| Formula | Space group | System | Functional | Pairing energy for Al(Zr)× + Ti(Hf)× ⇌ (Al(Zr)-Ti(Hf))× (> 0 is attractive) [eV] | Pairing energy for Al(Zr)′ + Ti(Hf)× ⇌ (Al(Zr)-Ti(Hf))′ (> 0 is attractive) [eV] | Pairing energy for Al(Zr)′ + Ti(Hf)′ ⇌ (Al(Zr)-Ti(Hf))′′ (> 0 is attractive) [eV] | Pairing energy for Al(Zr)′ + Ti(Hf)′′ ⇌ (Al(Zr)-Ti(Hf))′′′ (> 0 is attractive) [eV] |
|---|---|---|---|---|---|---|---|
| HfZrO4 | Pc | Al on Zr's site next to Ti on Hf's site, an ordered alloy | HSE06 | 0.18 | 0.24 | -0.02 | -0.13 |